Computed values

Within GGA-PBEsol, Pb3STe2 (#71) ((010)-plane biaxial strain: -1.5%) (remark: doubtful) is found to have an electron effective mass of 0.13 m_e. Within GLLB-SC, LiNbO3-type zinc metastannate (#161) ((11-20)-plane biaxial strain: +1.5%) is found to have an electron effective mass of 0.24 m_e. Within rVV10, AuAlBrI3 (#1) is found to have an electron effective mass of 0.30 m_e. ordered KGaI0.5Br2.5 (#1) was studied in MN15-L (remark: doubtful), where its electron effective mass equals 0.43 m_e. the cesium rubidium osmium oxide CsRbOsO4 (#82) was studied in SCAN+rVV10, where its electron effective mass equals 3.17 m_e. Within AM05, B2 calcium oxide (under 6 GPa) is found to have an electron effective mass of 0.56 m_e. In experiments on CaO (phase not stated) at ambient pressure, the electron mass is 0.5 m_e (700 K, Hall mobility). EuFCl (#129) (under uniaxial strain of +2% in the [001] direction, other dimensions fixed) was studied in GGA-PBEsol, where its electron effective mass equals 0.95 m_e. C6H18N8O6Se2 (P-1) was studied in r2SCAN+D3(BJ), where its electron effective mass equals 2.09 m_e. BaHfAs2O8 (#164) (at the lattice parameters of BaHfP2O8) was studied in GGA-PBEsol, where its electron effective mass equals 0.48 m_e. Zn5S3Se2 (R3m) (-0.75% uniaxial strain along [0001]) was studied in vdW-DF2, where its electron effective mass equals 0.12 m_e. Within GGA-PBEsol, the lead gallium oxide Pb2Ga2O5 (#71) is found to have an electron effective mass of 0.85 m_e. Within GAM, the cesium magnesium iodide CsMg2I5 (#5) is found to have an electron effective mass of 0.33 m_e. SrMg2P2O8 (#148) (at the lattice parameters of SrMg2As2O8) was studied in mBEEF, where its electron effective mass equals 0.45 m_e. Within mBJ, ordered LiSrAs0.75P0.25 (#6) is found to have an electron effective mass of 0.51 m_e. Within HSE06+D3, C16H12N8S2 (P-1) (remark: doubtful) is found to have an electron effective mass of 5.13 m_e. Within TASK, Ge2H12B2N2 (#14) is found to have an electron effective mass of 0.81 m_e. nickel orthosilicate spinel was studied in r²SCAN, where its electron effective mass equals 1.27 m_e. Within r²SCAN, tetragonal perovskite strontium zirconate (under 12 GPa) is found to have an electron effective mass of 0.70 m_e. Within r²SCAN, the yttrium tungsten nitride YWN3 (#12) is found to have an electron effective mass of 0.46 m_e. KAsHf2O6 (#38) (under 9 GPa) was studied in GLLB-SC, where its electron effective mass equals 1.76 m_e. tetragonal cesium lead bromide (uniaxial strain ε = -2% along [001]) was studied in HSE (remark: doubtful: the result may have an error that comes from the set-up or the analysis), where its electron effective mass equals 0.26 m_e. Within GGA-PBEsol, LuF3 (lutetium fluoride) (#59) is found to have an electron effective mass of 0.55 m_e. Within GGA-PBEsol, zinc aluminate spinel is found to have an electron effective mass of 0.34 m_e. LuSiO (#166) was studied in r²SCAN (remark: doubtful), where its electron effective mass equals 0.82 m_e. Mg2SnO4 (magnesium orthostannate) (#12) was studied in r²SCAN, where its electron effective mass equals 0.32 m_e. the cesium yttrium scandium telluride Cs2YScTe4 (#164) was studied in GGA-PBEsol, where its electron effective mass equals 0.53 m_e. the zinc bismuth oxide ZnBi2O4 (#12) was studied in r2SCAN+rVV10 (remark: doubtful: it relaxed to a cell whose proportions differ from the given one's by over 8%), where its electron effective mass equals 0.81 m_e. Within mBJ, CaC2 (calcium carbide) (#139) ((001)-plane biaxial strain: +4.5%) is found to have an electron effective mass of 0.52 m_e. Within DFT-LDA, C6H8N3O5Re (#2) (remark: doubtful) is found to have an electron effective mass of 5.22 m_e. Within r2SCAN+D3(BJ), SrHgGeSe4 (#40) is found to have an electron effective mass of 0.46 m_e. Within MS0, the strontium bismuth tantalum oxide Sr2BiTaO6 (#225) is found to have an electron effective mass of 0.57 m_e. Within TASK, Al4ZrGeS10 (Amm2) (remark: doubtful) is found to have an electron effective mass of 1.24 m_e.